First-principles data

At the r2SCAN level, the (0001) LaYI₂Cl₄ surface (No. 155) shows a VBM depth below vacuum of 7.30 eV. According to r2SCAN, CaY₂O₄ (No. 227) has a volume of 15.8 Å³ per atom. According to r²SCAN+rVV10, K2SrB3CN2 (C2) has a calculated E_g of 0.00 eV. According to r2SCAN, CuAu₂Hg₂ (No. 65) has a calculated E_g of 0.00 eV.